Formula	System	Functional	Remark	ΔEr (each adsorbed species calculated separately) [eV]
the reaction Co(tmeda)Cl2* → CoCl2* + tmeda* on Co/Si-terminated CoSi(100)	tmeda: tetramethylethylenediamine	RPBE//rev-vdW-DF2	this method puts whole depositions too far uphill	-0.18